| crystal | space group | system | functional | remark | electronic density of states near the Fermi level (within about 0.4 eV) [states/eV per atom] |
|---|---|---|---|---|---|
| Hf1 Si4 Ti1 | Pm | - | r²SCAN | - | 0.243 |
| BaReO3 | Pm-3m | P substituting for O, 1 in 24 | GGA-PBE | doubtful | 0.551 |